Simulation summary

NiPd₂CoFe₃Mn (C2/m)
functional: HISS
net magnetic moment: 2.1 μB/atom

NaHS (R3m), tellurium incorporated on the sulfur sublattice (Te_{S}), site fraction 1/12
functional: r²SCAN
substitution energy: 1.3 eV

RuCa₆O₈ (I4/mmm), neutral interstitial hydrogen atom (Hᵢ), 30-atom simulation cell, with respect to the elemental phases
functional: DFT-LDA
remark: doubtful: it includes the strain energy of another functional's geometry
formation energy: 0.2 eV

(0 0 1) InP surface (P4₂/mnm), film 18.7 angstroms in thickness
functional: HISS
remark: doubtful: it includes the strain energy of another functional's geometry
surface energy: 0.7 J/m2
observed: InP (F-43m): surface energy = 0.86 J/m² (single crystal, (110) face, indentation bend fracture)